First-principles data

[transition-state theory on RPBE//r2SCAN+rVV10] α-cristobalite SiO2(101) with 4.9 single silanols per nm², reaction O-Ti(C5H5)(NMe2)2* + H2O → O-Ti(C5H5)(NMe2)(OH)* + HNMe2 (co-reactant's ligand exchange; following O-H* + TiCp(NMe2)3 → O-Ti(C5H5)(NMe2)2* + HNMe2; the grafted Ti is bonded to one O of the surface), 1.63 nm² cell (remark: r2SCAN+rVV10 missed its lab check on barriers; a higher saddle may lie on the way; a lower path may exist): log10 of the rate constant of crossing the barrier in s⁻¹ (from the adsorbed state, 300 °C) = 3.1, log10 of the rate constant of crossing the barrier in s⁻¹ (from the adsorbed state, 400 °C) = 4.6
[LAK on r2SCAN geometries] a-InZnO (In:Zn = 1:3), O atom (bonded to 3 In and 1 Zn at 2.03 to 2.27 Å), pristine, quenched model 5 (remark: such values missed their lab check; a learned potential made the glass): quadrupole coupling C_Q of ¹⁷O = 1.47 MHz
[RPBE] Ar at the coincidence interface of Mo(110) with bcc Ta(110), one solute atom per 0.63 nm², matched at 9:8 surface cells, rotated by 19.5°, Ta strained by 1.1% and 1.1% (remark: the same calculation in r2SCAN missed its lab check; an idealized interface, with no sites tried inside the Ta; an atom of the conductor has entered the other material): Rice-Wang change in the work of separation per solute atom (negative if embrittling) (solute on the Mo fracture surface) = -8.30 eV
[PBE0-D3(BJ)//ωB97X-D3(BJ)] gas-phase dissociative electron attachment e⁻ + Ti(GeH3)(NMe2)3 → Ti(NMe2)3⁻ + GeH3 (remark: not checked against measurements; a ground state's spin is unsure): thermochemical threshold energy at 0 K = 2.38 eV